First-principles data

When the neutral Si vacancy in willemite-II N₄Si₃ (28-site supercell, μ_Si at the Si-rich limit) is calculated with SevenNet-0 (machine-learned potential), the formation energy E_f is 10.13 eV.
We ran PBE on the neutral Si vacancy (site 3 of 4) in IrPdPt₂Si₄ (Pm, No. 6) (+2% biaxial strain in the (001) plane of the ordered structure, 32-atom supercell, referenced to the pure elements) and found that its formation energy E_f is 2.17 eV.
When the neutral Na vacancy (site 1 of 4) in Cl₅INa₆ (Cmmm, No. 65) (24-atom supercell, elemental reference states) is calculated with SevenNet-0+D3(BJ) (machine-learned potential), the formation energy E_f is 3.12 eV.
We ran PET-OMat-S (machine-learned potential) on the neutral Li vacancy in Ba₃LiN (P6₃/mmc, No. 194) (30-atom supercell, elemental reference states) and found that its formation energy E_f is 0.19 eV.
When the neutral O vacancy (4-fold site) in NbO₄Zr (P4̄m2, No. 115) (24-atom supercell, elemental reference states) is calculated with MACE-MPA-0 (machine-learned potential), the formation energy E_f is 4.78 eV.
When neutral B at an interstitial site in rocksalt InN (32-site supercell, μ_In at the In-rich limit) is calculated with PBE, the formation energy E_f is 3.22 eV.
When the neutral Bi vacancy (site 1 of 4) in Bi₄P₂SeTe₅ (P3m1, No. 156) (36-atom supercell, elemental reference states) is calculated with PET-OMAD-S (machine-learned potential), the formation energy E_f is 1.40 eV.
We ran PBEsol on a neutral P vacancy (site 1 of 2) in SrZrNi4P4 (C2/m) (30-atom cell, from the pure elements) and found that its formation energy E_f is 2.59 eV.
We ran PBEsol on a neutral C interstitial in CNZr₂ (P4/nmm, No. 129) (32-atom supercell, elemental reference states) and found that its formation energy E_f is 4.19 eV.
We ran PBE+rVV10L on the neutral S vacancy (site 8 of 8) in MoNbS₈W₂ (P3m1, No. 156) (36-atom supercell, elemental reference states) (remark: doubtful: it includes the strain energy of another functional's geometry) and found that its formation energy E_f is 3.04 eV.
We ran WC on the neutral O vacancy in HfO₂ (P4₂/nmc, No. 137) (O-rich chemical potentials, 24 atoms per supercell, biaxial ε_∥ = +3% in (001)) (remark: doubtful: it includes the strain energy of another functional's geometry) and found that its formation energy E_f is 6.65 eV.
We ran PBEsol on a neutral Ru-on-Cu antisite defect in Al₄CuRu (I422, No. 97) (24-atom supercell, elemental reference states) and found that its formation energy E_f is -0.15 eV.